{"compound": "the reaction N2H4* → 2 NH2* on Rh(111) precovered with 1.9 (EtCp) per nm²", "system": "1.57 nm² cell", "method": "harmonic transition-state theory on rev-vdW-DF2", "remark": "this method missed its lab check on clean surfaces' barriers", "lg(k_fwd/s⁻¹) at 200 °C": 8.3, "lg(k_fwd/s⁻¹) at 300 °C": 8.9, "lg(k_fwd/s⁻¹) at 400 °C": 9.4, "base-10 logarithm of the per-site reverse rate constant in s⁻¹ at 300 °C and unit coverages": -1.5}